Formula & Space group & Case & Theory & Result & observed \\
\hline
CuS & P-6m2 & - & r²SCAN & formation energy -0.3 eV per atom & CuS (P63/mmc): formation enthalpy = -53.1 kJ/mol (298 K) \\
Sc$_4$Se$_4$S & I4/m & - & r²SCAN & share of sunlight that a flat surface absorbs 65 %; transmittance of daylight through a film 200 nm thick 10 % & - \\
potassium hexafluorobismuthate(V) & R-3 & temperature: 300 & PET-OMAD, anharmonic (SCPH), static frequency at 300 K (on a structure that the potential relaxed and DFT didn't) & static frequency of the lowest optical mode at Γ at 300 K by SCPH in a learned potential 50 cm⁻¹ & - \\
LiHg3 & Fm-3m & - & r²SCAN & formation energy -0.2 eV per atom & LiHg3 (P63/mmc): formation enthalpy = -113 kJ/mol \\